Computed values

gallium(III) nitride in Pm-3n / HSE06 / enthalpy of formation: -0.41 eV/atom [expt.: GaN (P63mc): formation enthalpy -37.7 kcal/mol (N2 equilibrium pressure)]
VRu4Ge3 in Im-3m / r2SCAN / enthalpy of formation: -0.28 eV/atom
GeOsS in P21/c / r²SCAN+rVV10 / enthalpy of formation: -0.25 eV/atom
W7Mn5Zn2Si22 in P4/mmm / r2SCAN / enthalpy of formation: -0.21 eV/atom
Ga4Rh2O9 in P-3c1 / r2SCAN / enthalpy of formation: -1.63 eV/atom
Ca2PbSnTe4 in P4/mmm / r²SCAN+rVV10 / enthalpy of formation: -1.15 eV/atom
germanium ditelluride in P63mc / r²SCAN+rVV10 / enthalpy of formation: 0.07 eV/atom
CsWO3F in P-1 / r2SCAN / enthalpy of formation: -2.59 eV/atom
Nb3MoPdHg3C2 in P-3m1 / r2SCAN / enthalpy of formation: -0.26 eV/atom
K2Ti2O5 in C2/m / HSE06 / enthalpy of formation: -2.78 eV/atom
CsBa16O16 in Cmmm / r²SCAN+rVV10 / enthalpy of formation: -2.65 eV/atom
MoNi12Zn3 in P4/mmm / r2SCAN / enthalpy of formation: -0.10 eV/atom
AgPt5F28 in P-1 / r2SCAN / enthalpy of formation: -1.31 eV/atom
NiIr2O6 in P321 / r2SCAN / enthalpy of formation: -0.92 eV/atom
CsCl-type thorium monotelluride / r²SCAN+rVV10 / enthalpy of formation: -1.28 eV/atom
CsSc10Te12 in P2/m / r²SCAN+rVV10 / enthalpy of formation: -1.40 eV/atom
TiV4O5 in I4/m / r²SCAN+U / enthalpy of formation: -2.19 eV/atom
Bi8Ga14TiRuO36 in P2 / r²SCANh / enthalpy of formation: -1.86 eV/atom
Sc3SbO7 in C2221 / r2SCAN / enthalpy of formation: -3.10 eV/atom
Zr4Ni4SnGe3 in P-43m / r²SCAN+rVV10 / enthalpy of formation: -0.82 eV/atom
AlSbTeO6 in P312 / r²SCAN+D4 / enthalpy of formation: -1.82 eV/atom
Zr2MnAl3 in R-3m / r2SCAN / enthalpy of formation: -0.54 eV/atom
K2OsO4 in I4/mmm / r2SCAN / enthalpy of formation: -1.51 eV/atom
PrPd3Be2 in Pnma / r2SCAN / enthalpy of formation: -0.56 eV/atom
CsTlMgSnO4 in R3 / HSE06 / enthalpy of formation: -1.64 eV/atom
Y5Sb4 in Cmce / r2SCAN / enthalpy of formation: -1.22 eV/atom
BiIn3Te4 in Pm-3m / r²SCAN+rVV10 / enthalpy of formation: -0.32 eV/atom
Sr7Pb2Ta2N6 in C2/c / r²SCAN+rVV10 / enthalpy of formation: -1.07 eV/atom
GdGe39PSe32S7 in P1 / r2SCAN / enthalpy of formation: -0.21 eV/atom
Hf2Zr2HgC3Bi2 in P-3m1 / r2SCAN / enthalpy of formation: -0.78 eV/atom
TlTaF8 in P-1 / r²SCAN+rVV10 / enthalpy of formation: -2.88 eV/atom
RhZr4Te8 in P-3m1 / r2SCAN / enthalpy of formation: -0.96 eV/atom